We ran HSE06 on polar orthorhombic (Pca21) ZrO2 with Se on 3.12% of the anion sites (stress-free, Zr32O62Se2 cell) and found that its mean static permittivity (at fixed strain) is 27.3, its static permittivity along the long axis a (at fixed strain) is 23.2, its static permittivity along b (at fixed strain) is 27.9 and its static permittivity along the polar axis c (at fixed strain) is 30.8.
We ran transition-state theory on r2SCAN+rVV10 on an isolated H atom on unsupported monolayer WSe2 (1H phase) with one upper-surface Se vacancy (remark: not checked against measurements; the highest hop lies on one face, not in the crossing; rough, by a factor of ten or more; no tunnelling) and found that its log10 of the rate of crossing the barrier through the sheet in s⁻¹ (from where it lands from above, 25 °C) is -28.1, its log10 of the prefactor for crossing the barrier through the sheet in s⁻¹ (from where it lands from above, 25 °C) is 13.0, its log10 of the rate of crossing the barrier through the sheet in s⁻¹ (from where it lands from above, 400 °C) is -5.0 and its log10 of the prefactor for crossing the barrier through the sheet in s⁻¹ (from where it lands from above, 400 °C) is 13.2.
We ran ωB97M-V//ωB97X-D3(BJ) (ωB97X-V for some structures) on the ligand redistribution WF6(g) + Ga(CH3)3(g) → W(CH3)F5(g) + Ga(CH3)2F(g) and found that its Eckart tunneling factor at the highest transition state (100 °C) is 1, its Eckart tunneling factor at the highest transition state (200 °C) is 1, its Eckart tunneling factor at the highest transition state (300 °C) is 1 and its Eckart tunneling factor at the highest transition state (400 °C) is 1.
We ran r2SCAN on heavily indium-doped 4H-SiC (P6_3mc) with 0.781% carbon-site substitution (3.8×10²⁰ cm⁻³) (periodic array of neutral dopants, site beside 4 Si (hexagonal), at the undoped r2SCAN lattice, site symmetry 3m) (remark: not checked against measurements; another form is close in energy, and other methods may prefer it) and found that its mean linear lattice strain if the cell were freed is 0.287 %, its lattice strain along c if the cell were freed is 0.349 %, its lattice strain perpendicular to c if the cell were freed is 0.255 %, its linear lattice strain per dopant density is 7.58 Å³ and its theoretical change in the band gap from the dopants' lattice strain alone is -0.004 eV.
When a short-circuited Au(001)/PbZr0.5Ti0.5O3(001)/Au(001) capacitor with a tetragonal P4mm film (17 cation planes thick, ending in (Zr,Ti)O2, ordered alloy, fcc Au strained to fit the film, abrupt single-domain model) is calculated with r2SCAN+rVV10 (remark: not checked against measurements), the lower principal strain of the electrode to fit the film (positive if tensile) is -3.0 % and the higher principal strain of the electrode to fit the film (positive if tensile) is -3.0 %.
We ran CCSD(T)//ωB97X-D3(BJ) on the gas-phase ligand exchange ReF6 + SiCl4 → ReClF5 + SiCl3F (remark: not checked against measurements; strong spin-orbit coupling is left out) and found that its reaction enthalpy at 298 K is -53.2 kJ/mol.
We ran r2SCAN+rVV10 on rescaled r2SCAN geometries on the V_Al–O complex in Ti2AlN [P6_3/mmc] (remark: not checked against measurements) and found that its log10 of the vacancies per host atom needed to trap half of the O (100 °C) is -10.6, its log10 of the vacancies per host atom needed to trap half of the O (400 °C) is -6.3 and its log10 of the vacancies per host atom needed to trap half of the O (800 °C) is -4.3.
When a bilayer of SnSSe (Se-Sn-S from the bottom) on GaSe midway between AbbA BcA and AbbA CaB stacking (sites lettered from the bottom, anions in capitals, strained to a common lattice) is calculated with HSE06-D3(BJ) on r2SCAN+rVV10 geometries (remark: not checked against measurements; sensitive to the layer spacing, which this method didn't relax), the energy relative to AbbA BcA stacking is 23.18 meV per unit cell.
When the reaction Ba* + 2 F* + 2 C2H6(g) → Ba vacancy + Ba(C2H5)2(g) + 2 HF(g) at a top Ba atom (originally bonded to 7 F) on (111) BaF2 surface (1.48 nm² cell) is calculated with r2SCAN+rVV10 (remark: this method missed its lab check on which materials etch), the overall reaction energy per atom removed is 11.82 eV.
We ran r2SCAN-D4/SMD//B3LYP-D4 on the aqueous cleavage of the Hf-O bond of Hf(OH)F2-OHf(OH)3 (a cluster model of HfO2) by HF with H3O⁺ (3 further explicit waters, etchant at 1 mol/L, its parts already together, a path on which the metal first binds the new group) (remark: this method missed its lab check; a structure keeps a stray imaginary mode; includes the metal's uptake of water; the metal may hold too few waters; forms with a further bridge, which can be much lower, were left out) and found that its Gibbs energy of the first transition state relative to the separated reactants (Hf-F forms, 25 °C) is -123.8 kJ/mol.
We ran DD-r2SCAN on Sc on Si's site next to Sc on Si's site in 4H-SiC [P63mc] (on the quasi-cubic site of Si and the quasi-cubic site of Si, net spin 0 μB at charge 0 and 1 μB at charge -1, in a metastable form at charge -1) (remark: the spin is unsure; may be a broken-symmetry spin state; from an extrapolated curve; such barriers missed their lab check, and real ones can be far lower) and found that its classical capture barrier from the configuration-coordinate curves (hole capture at charge -1) is 0.11 eV.
When the complex formed by the Zn vacancy and a Sn-on-Zn substitution (VZn–SnZn) in zinc blende ZnS (in the lowest form on its migration path) is calculated with PBEsol (remark: a rival form or path lies close; not checked against measurements), the lowest principal value of the elastic dipole (positive if it expands the crystal) (charge 0) is 0.1 eV, the middle principal value of the elastic dipole (positive if it expands the crystal) (charge 0) is 0.6 eV and the highest principal value of the elastic dipole (positive if it expands the crystal) (charge 0) is 0.8 eV.
We ran HSE06 ΔSCF on r2SCAN+rVV10 geometries on a C atom (in C2H10N3Si; bonded to 3 H and N; one of 2 alike) of the adsorbed product of the step N-SiH(NMe2)2* + N2H4 → N-SiH(NMe2)(NHNH2)* + HNMe2 (earlier: SiH(NMe2)3 binds at N-H and loses NMe2 as HNMe2) on (0001)-oriented β-Si3N4 with surface concentrations of 6.0 × 10¹⁴ NH2/cm² and 6.0 × 10¹⁴ NH/cm² (coverage 0.67 per nm²) (remark: its lab check passed, but had no case like this; the product may have lower forms) and found that its core-level C 1s binding energy (from the vacuum level of the adsorbate-free surface, calibrated to one measured line) is 289.97 eV.
When the complex formed by a F-on-O substitution and a F-on-O substitution (FO–FO) in polar orthorhombic HfO2 [Pca2_1] (charge +1, spin 1/2, on the O site with 3 Hf at a mean 2.10 Å and the O site with 3 Hf at a mean 2.10 Å, about C1 symmetry, nucleus: Hf with 5 O at 2.05 to 2.31 Å and 2 F at 2.17 to 2.31 Å, with the most spin) is calculated with PBEsol on HSE06 geometries (remark: hardly checked against measurements for such a metal; this charge is never the stable one; the electron may be partly the host's own; the orbital term is left out, and may be large; the isotropic part lacks core polarization), the isotropic ¹⁷⁷Hf hyperfine coupling a is -3.21 MHz and the axial ¹⁷⁷Hf hyperfine coupling b (A∥ = a + 2b) is 7.46 MHz.
When gaseous HfMeF2 (name: difluoro(methyl)hafnium) is calculated with binary-encounter-Bethe (BEB) theory on G0W0 levels//ωB97X-D3(BJ) (remark: not checked against measurements), the total electron-impact ionization cross section at 50 eV is 9.23 Å², the total electron-impact ionization cross section at 70 eV is 10.0 Å², the total electron-impact ionization cross section at 100 eV is 10.0 Å², the total electron-impact ionization cross section at 200 eV is 8.35 Å², the total electron-impact ionization cross section at 500 eV is 5.15 Å² and the total electron-impact ionization cross section at 1000 eV is 3.19 Å².
We ran LC-ωPBE-D3(BJ)/SMD//B3LYP-D4 on hydrolytic cleavage of the silicon–oxygen bond of the SiGe model compound SiH(GeH3)2-OH facilitated by aqueous H3PO4 (3 further explicit waters, etchant at 1 mol/L, associative path) (remark: this method missed its lab check; in ωB97M-V/SMD it lies below a neighboring minimum, so is no barrier from that side) and found that its Gibbs energy of the second transition state relative to the separated reactants (Si-O breaks and H transfer, 25 °C) is 55.9 kJ/mol.
When an In atom (bonded to 5 O at 2.01 to 2.26 Å) in a-InGaO (In:Ga = 1:2) (defect-free, quenched sample 4) is calculated with HSE06 on r2SCAN geometries (remark: such values missed their lab check, which had only other elements; a learned potential made the glass), the quadrupole coupling C_Q of ¹¹⁵In is -301 MHz.
We ran harmonic transition-state theory on r2SCAN+rVV10//rev-vdW-DF2 on the bond-breaking step CH3CH2OH* → CH3CH2O* + hydrogen adatom on molybdenum (110) with a preadsorbed CO density of 10.7 nm⁻² (1.12 nm² cell) (remark: the same calculation in rev-vdW-DF2 missed its lab check on clean surfaces' barriers) and found that its log10 of the forward rate constant in s⁻¹ (200 °C) is 10.5, its log10 of the forward rate constant in s⁻¹ (300 °C) is 11.0, its log10 of the forward rate constant in s⁻¹ (400 °C) is 11.3 and its log10 of the backward rate constant in s⁻¹ (300 °C, per site at unit coverages) is 0.1.
When the recoil ejection of MoF3S from the surface of F-modified monolayer MoS2 (2.9 F/nm²) (kick along the outward normal to the group MoF3S as a whole, which has 1 Mo-S bond to the surface and whose Mo lies 1.57 Å below the highest atom, 1.40 nm² cell at 0 K) is calculated with PBEsol on r2SCAN geometries (remark: not checked against measurements), the frozen-atom removal energy (to take neutral MoF3S far away with every atom frozen) is 2.28 eV.
When the complex formed by a Mg-on-Ga substitution and a Fe-on-Ga substitution (MgGa–FeGa) in wurtzite GaN (charge 0, spin 2, about Cs symmetry, nucleus: Mg with 4 N at 2.02 to 2.14 Å, part of the defect, 3.15 Å from the atom with the most spin) is calculated with PBEsol on HSE06 geometries, the quadrupole coupling eQVzz/h of ²⁵Mg is 8.17 MHz and the net spin on the atom (in its Voronoi cell) is 0.004 electrons.
We ran r2SCAN on interstitial F in HfZrO4 [P-1] (an ordered alloy) (remark: a lower state may be missing; the spin is unsure) and found that its unpaired electrons (charge -1) is 0.0.
When a surface In atom (bonded to 3 As, and to N of the adsorbate; 0.2 Å below the adsorbate-free surface's top heavy atom) beside the adsorbed product of the step SiMe3(NMe2) → SiMe3* + NMe2* on clean InAs(110) surface (coverage 0.64 per nm²) is calculated with r2SCAN ΔSCF on r2SCAN+rVV10 geometries (remark: its lab check passed, but had no case like this; its calibration, in a metal, may not carry over; the product may have lower forms), the core-level In 3d5/2 binding energy (from the vacuum level of the adsorbate-free surface, calibrated to one measured line) is 448.65 eV.
When the reactant complex of the gas-phase ligand exchange TiH3Cl + SiH4 → TiH4 + SiH3Cl (singlet) is calculated with ωB97X-D3(BJ), the entropy at 298 K and 1 bar relative to the separated reactants is -128.8 J/(mol K), the Ti-Si distance (additional bond between the two reactants) is 2.51 Å, the Ti-Si Mayer bond order (additional bond between the two reactants) is 0.55, the Ti-H distance (additional bond between the two reactants) is 2.00 Å, the Ti-H Mayer bond order (additional bond between the two reactants) is 0.24 and the H-Si distance (additional bond between the two reactants) is 1.90 Å.
When He trapped at a vacancy of Si in Pd2Si [P-62m] (the lowest of the inequivalent Si sites) is calculated with r2SCAN+rVV10 on rescaled r2SCAN geometries (remark: not checked against measurements), the log10 of the vacancies per host atom needed to trap half of the He (100 °C) is -16.1, the log10 of the vacancies per host atom needed to trap half of the He (400 °C) is -9.3 and the log10 of the vacancies per host atom needed to trap half of the He (800 °C) is -6.2.
When an N atom (bonded to 1 Si at 1.89 Å and 3 Ga at 1.97 to 1.98 Å; bonded to the added Si; 1.6 Å into the GaN from the interface at the Ga face (0001) of GaN) at a Ga dangling bond (backed by three N) with Si in place of the Ga (charge 0; 0.7 Å into the GaN from the interface at the Ga face (0001) of GaN) in a stack of Al2SiO5-on-GaN heterostructure with (0001) substrate orientation is calculated with HSE06 (remark: one small model of the interface), the intrinsic-atomic-orbital (IAO) charge of N (ground state) is -0.87 e.
We ran r2SCAN+rVV10 on the etch step Cl(g) → Cl (on its neighbour Si), with the surface's Ge-Si parted (the first reaction of Cl• near the Ge-Si dimer bond of (*Si)2(*SiCl)GeCl) on Si0.5Ge0.5(100)-(2×1), with one Cl on each dimer atom (near the site: one Si atom starts bonded to Cl at 2.04, Ge at 2.38, Ge at 2.39, Ge at 2.46 Å, 1.22 nm² cell) (remark: not checked against measurements; a structure isn't fully relaxed; its electronic state is in doubt; one random arrangement of the alloy; without the halogen atom's spin-orbit coupling) and found that its reaction energy (from the separated reactants to the product) is -1.67 eV.
When a Ta atom (bonded to 5 N, and to N of the surface) of intact adsorbed Ta(NMe2)5 on clean c-TaN(100) with a distorted structure (coverage 0.65 per nm²) is calculated with PBEsol ΔSCF on r2SCAN+rVV10 geometries (remark: its lab check passed, but had no case like this; the thin slab distorts; the surface is metastable, as it has a lower form; partly dissociated, with a bond stretched by over 18%; the slab is probably too thin, so it may be 0.4 eV off; less sure for a transition metal in a compound), the core-level Ta 4f7/2 binding-energy shift (relative to the substrate's own line) is 0.27 eV.
When the band of the symmetric Ru-O stretch of O bonded to Ir and Ru (one mode per cell) at the reacting site after the step RuO4 → RuO3* + O* on clean (111) surface of iridium (1.0 nm² cell) is calculated with rev-vdW-DF2 (remark: the product may have lower forms), the mean length of the stretching bonds is 1.822 Å.
We ran HSE06 band edges on the r2SCAN+rVV10 line-up on the Ru(0001)/w-AlN(0001)/Ru(0001) junction in short circuit (8 cation planes thick, hcp Ru strained to fit the film, abrupt single-domain model, with 1/3 N removed for each outermost cation at its top interface, polarized toward the top interface) (remark: this method missed its lab check) and found that its electron barrier (interface that the polarization points away from) is 3.03 eV, its electron barrier (interface that the polarization points toward) is 0.54 eV, its hole barrier (interface that the polarization points away from) is 2.56 eV and its hole barrier (interface that the polarization points toward) is 5.05 eV.
When gaseous MoSCl4 (name: tetrachlorosulfidomolybdenum) is calculated with G0W0@ωB97X-D3(BJ)//ωB97X-D3(BJ) (remark: not checked against measurements), the binding energy of occupied level 7 (counted from the highest, with levels of like energy grouped) is 13.9 eV, the binding energy of occupied level 8 (counted from the highest, with levels of like energy grouped) is 14.0 eV, the binding energy of occupied level 9 (counted from the highest, with levels of like energy grouped) is 14.4 eV, the binding energy of occupied level 10 (counted from the highest, with levels of like energy grouped) is 14.5 eV, the binding energy of occupied level 11 (counted from the highest, with levels of like energy grouped) is 22.3 eV and the binding energy of occupied level 12 (counted from the highest, with levels of like energy grouped) is 24.8 eV.
When an O atom (bonded to 2 Ga and 1 Zn; to 1 In, 2 Ga and 1 Zn without the defect; 2.82 Å from the defect) at interstitial H (charge -1; as H on metal; nearest metals Ga at 1.6 Å, In at 1.9 Å, Ga at 2.9 Å, In at 3.3 Å and Ga at 3.4 Å) in amorphous In-Ga-Zn-O (In:Ga:Zn = 2:3:1) is calculated with HSE06 on r2SCAN geometries (remark: such values missed their lab check; a learned potential made the glass; usually not the lowest form at this charge; includes a lasting rearrangement of the glass), the quadrupole coupling C_Q of ¹⁷O is 4.27 MHz.
When Ga(C10H12N2O8)(OH)²⁻ (aq) (distorted octahedral, singlet, ligand bound by 2 amine N and 3 carboxyl O; ligand, in any protonation state: ethylenediaminetetraacetate) is calculated with B3LYP-D4/C-PCM with no outer waters, the shortest bond length from Ga to the ligand's carboxyl O is 1.992 Å, the longest bond length from Ga to the ligand's carboxyl O is 2.019 Å, the shortest bond length from Ga to the ligand's amine N is 2.176 Å, the longest bond length from Ga to the ligand's amine N is 2.206 Å and the bond length from Ga to hydroxide is 1.873 Å.